Computed values

PBE0-D3(BJ)/SMD//B3LYP-D4 with 12 explicit outer waters predicts that [Pb(H$_{2}$O)$_{6}$]²⁺(aq) + C$_{10}$H$_{12}$N$_{2}$O$_{8}$⁴⁻(aq) ⇌ [Pb(C$_{10}$H$_{12}$N$_{2}$O$_{8}$)]²⁻(aq) + 6 H$_{2}$O (ligand, in any protonation state: ethylenediaminetetraacetate) (remark: the same calculation in ωB97M-V/SMD missed its lab check; the method's mean absolute error on like measurements is 3.3 log units) has a log10 of the association constant at 25 °C of 30.2.